Simulation summary

When Ti2InN MAX phase is calculated with PBEsol, the volume is 14.0 Å^3/atom.
When Mo3S4Te2 in P3m1 (biaxial ε∥ = -1%, (0001) plane) is calculated with vdW-DF3-opt2, the volume is 20.4 Å^3/atom.
We ran LDA on Ta2GeSeTe in P3m1 and found that its volume is 21.1 Å^3/atom.
We ran SevenNet-l3i5 (machine-learned potential) on FeCo3 in Pmmn (at 7.5 GPa) and found that its volume is 10.1 Å^3/atom.
We ran PET-OMAD-S (machine-learned potential) on ZrNiGe in Pnma and found that its volume is 15.2 Å^3/atom.
We ran r²SCAN-L on Pt2Ni2GeSi in P4mm and found that its volume is 13.4 Å^3/atom.
When CSi7 in P-4m2 is calculated with PBEsol, the volume is 17.3 Å^3/atom.
When Al2SbBi in R-3m is calculated with PET-OMat-S (machine-learned potential), the volume is 25.0 Å^3/atom.
When Ta5TiGa2C2 in Amm2 is calculated with MACE-MPA-0 (machine-learned potential), the volume is 14.5 Å^3/atom.
When In2Al4P3Sb3 in P3m1 (biaxial ε∥ = -1%, (0001) plane) is calculated with SG4, the volume is 25.7 Å^3/atom.
We ran SCAN+rVV10 on WCo in Pmma and found that its volume is 12.6 Å^3/atom.
We ran HSE06 on FeAu2In in Pmmm (uniaxially strained by +3% along [100]) and found that its volume is 17.7 Å^3/atom.